First-principles data

| crystal | symmetry | method | formation energy [eV per atom] |
|---|---|---|---|
| Cu2O2F | C2/c | r2SCAN | -0.93 |
| MgMn₂O₄ (magnesium manganite) | Cc, monoclinic | r2SCAN+U | -2.32 |